Calculated properties

With RPBE//rev-vdW-DF2, we obtain for breakdown of CH3CH already adsorbed on Co/Si-terminated CoSi2(110) into CH3* and CH* (remark: not checked against measurements) a reaction energy (each species adsorbed separately) of 0.26 eV.

With optB88-vdW//rev-vdW-DF2, we obtain for the reaction Al(N(CH3)2)3F* → Al(N(CH3)2)3* + F* on Al/Ru-terminated RuAl(110) (remark: this method puts whole depositions too far uphill) a reaction energy (each species adsorbed separately) of 0.42 eV.

Calculations on cleavage of hydrogen from surface-bound CH3CHCHC, with CH3CCHC and H both staying adsorbed, on Ni2Al3(10-11) terminated by aluminum with rev-vdW-DF2 (remark: not checked against measurements) yield a reaction energy (each species adsorbed separately) of -0.08 eV.

With RPBE//rev-vdW-DF2, we obtain for surface reaction Si3H8* → SiH3SiH2* + SiH3* over Si-terminated tetragonal MoSi2(112) pre-covered by 14.5 F atoms per square nanometre (supercell area of 1.24 nm²) (remark: not checked against measurements; the surface itself rearranges; the layer rearranges into a lower form than its reference; the layer rearranges into a higher form than its reference, and a lower one may exist; an adsorbed state may be short-lived; the layer has a lower arrangement that the search missed; may include a further rebuilding of the surface) a reaction energy (each species adsorbed separately) of 1.55 eV.

Calculations on the etch step *RuO + *F → RuOF(g) (the Ru is an adatom, and takes F from the terrace) on Ru(10-10) with 4.4 F per nm² on its terrace (0.92 nm² cell) with r2SCAN+rVV10 (remark: not checked against measurements; r2SCAN+rVV10's magnetism here may be an artefact) yield a reaction energy (to the adsorbed products, before desorption) of -0.03 eV and a reaction energy (to the adsorbed product in its lowest form found) of -0.58 eV.

With r2SCAN+rVV10//rev-vdW-DF2, we obtain for the reaction Al(N(CH3)2)* → Al* + N(CH3)2* on Al/Rh-terminated RhAl(110) precovered with 4.0 Cl per nm² (supercell area of 1.01 nm²) (remark: this method puts whole depositions too far uphill; the layer rearranges into a higher form than its reference, and a lower one may exist; an adsorbed state may be short-lived) a reaction energy (each species adsorbed separately) of 1.61 eV.

With RPBE//rev-vdW-DF2, we obtain for the surface reaction HCl(a) → Cl(a) + H(a) over Si-terminated NiSi2(111) precovered by Cl at 5.2 per nm² (supercell area of 1.15 nm²) (remark: not checked against measurements) a reaction energy (each species adsorbed separately) of -0.85 eV.

With optB88-vdW//rev-vdW-DF2, we obtain for the step from cyclo[C(CHCH3)CH(O)CHCHCH]* and O* (initial state) to cyclo[C(CHCH2)CH(O)CHCHCH]* and OH* (final state) on the Rh(100) facet (remark: not checked against measurements) a reaction energy (each species adsorbed separately) of -0.34 eV.